DFT results

We ran r²SCAN on La2NiIr3 in R-3m and found that its states at the Fermi level per eV per atom of its element (La 5d) is 0.37, its states at the Fermi level per eV per atom of its element (La 4f) is 0.058, its states at the Fermi level per eV per atom of its element (Ni 3d) is 0.66 and its states at the Fermi level per eV per atom of its element (Ir 5d) is 0.48. When La2PdPt in R-3m, no. 166 is calculated with r²SCAN, the states at the Fermi level per eV per atom of its element (La 5d) is 0.65, the states at the Fermi level per eV per atom of its element (La 4f) is 0.087, the states at the Fermi level per eV per atom of its element (Pd 4d) is 0.047 and the states at the Fermi level per eV per atom of its element (Pt 5d) is 0.055. We ran r²SCAN on Co2PdPt8 in C2/m, no. 12 and found that its states at the Fermi level per eV per atom of its element (Co 3d) is 1.01, its states at the Fermi level per eV per atom of its element (Pd 4d) is 0.87 and its states at the Fermi level per eV per atom of its element (Pt 5d) is 0.82. When filled skutterudite LaFe4As12 in Im-3 is calculated with r²SCAN, the states at the Fermi level per eV per atom of its element (La 5d) is 0.081, the states at the Fermi level per eV per atom of its element (La 4f) is 0.10, the states at the Fermi level per eV per atom of its element (Fe 3d) is 1.23, the states at the Fermi level per eV per atom of its element (As 4s) is 0.008 and the states at the Fermi level per eV per atom of its element (As 4p) is 0.13. When Ni12Ge3Sb in P4/mmm, no. 123 is calculated with r²SCAN, the states at the Fermi level per eV per atom of its element (Ni 3d) is 0.37, the states at the Fermi level per eV per atom of its element (Ge 4s) is 0.003, the states at the Fermi level per eV per atom of its element (Ge 4p) is 0.12, the states at the Fermi level per eV per atom of its element (Sb 5s) is 0.005 and the states at the Fermi level per eV per atom of its element (Sb 5p) is 0.23. When Sc8C5 in C2/m is calculated with r²SCAN, the states at the Fermi level per eV per atom of its element (Sc 3d) is 0.42 and the states at the Fermi level per eV per atom of its element (C 2p) is 0.070. When SbP2O6 in Cmcm is calculated with r²SCAN, the states at the Fermi level per eV per atom of its element (Sb 5s) is 0.063, the states at the Fermi level per eV per atom of its element (Sb 5p) is 0.28, the states at the Fermi level per eV per atom of its element (P 3p) is 0.004 and the states at the Fermi level per eV per atom of its element (O 2p) is 0.011. We ran r²SCAN on YRhSb2 in P4/nmm, no. 129 and found that its states at the Fermi level per eV per atom of its element (Y 4d) is 0.52, its states at the Fermi level per eV per atom of its element (Rh 4d) is 0.79, its states at the Fermi level per eV per atom of its element (Sb 5s) is 0.035 and its states at the Fermi level per eV per atom of its element (Sb 5p) is 0.33. When Mn2GaC in R-3m is calculated with r²SCAN, the states at the Fermi level per eV per atom of its element (Mn 3d) is 0.45, the states at the Fermi level per eV per atom of its element (Ga 4s) is 0.007, the states at the Fermi level per eV per atom of its element (Ga 4p) is 0.093 and the states at the Fermi level per eV per atom of its element (C 2p) is 0.027. When Y2Cu3Al in P63/mmc is calculated with r²SCAN, the states at the Fermi level per eV per atom of its element (Y 4d) is 0.75, the states at the Fermi level per eV per atom of its element (Cu 3d) is 0.091 and the states at the Fermi level per eV per atom of its element (Al 3p) is 0.36. We ran r²SCAN on La8RuIr2Pt in P2/m and found that its states at the Fermi level per eV per atom of its element (La 5d) is 0.87, its states at the Fermi level per eV per atom of its element (La 4f) is 0.080, its states at the Fermi level per eV per atom of its element (Ru 4d) is 0.16, its states at the Fermi level per eV per atom of its element (Ir 5d) is 0.11 and its states at the Fermi level per eV per atom of its element (Pt 5d) is 0.071. When SrCaRu2Ge2 in P4mm, no. 99 is calculated with r²SCAN, the states at the Fermi level per eV per atom of its element (Sr 4d) is 0.19, the states at the Fermi level per eV per atom of its element (Ca 3d) is 0.10, the states at the Fermi level per eV per atom of its element (Ru 4d) is 0.38, the states at the Fermi level per eV per atom of its element (Ge 4s) is 0.014 and the states at the Fermi level per eV per atom of its element (Ge 4p) is 0.24. We ran r²SCAN on FeNiPt in C2, no. 5 and found that its states at the Fermi level per eV per atom of its element (Fe 3d) is 0.51, its states at the Fermi level per eV per atom of its element (Ni 3d) is 0.73 and its states at the Fermi level per eV per atom of its element (Pt 5d) is 0.31. When Ba2RhPdIn4 in Amm2, no. 38 is calculated with r²SCAN, the states at the Fermi level per eV per atom of its element (Ba 5d) is 0.37, the states at the Fermi level per eV per atom of its element (Rh 4d) is 0.52, the states at the Fermi level per eV per atom of its element (Pd 4d) is 0.14, the states at the Fermi level per eV per atom of its element (In 5s) is 0.059 and the states at the Fermi level per eV per atom of its element (In 5p) is 0.42. We ran r²SCAN on dicalcium stannide (Ca2Sn) in P6_3/mmc, no. 194 and found that its states at the Fermi level per eV per atom of its element (Ca 3d) is 0.088, its states at the Fermi level per eV per atom of its element (Sn 5s) is 0.001 and its states at the Fermi level per eV per atom of its element (Sn 5p) is 0.047. We ran r²SCAN on Mn2RhN in R3m, no. 160 and found that its states at the Fermi level per eV per atom of its element (Mn 3d) is 0.37, its states at the Fermi level per eV per atom of its element (Rh 4d) is 0.73 and its states at the Fermi level per eV per atom of its element (N 2p) is 0.20.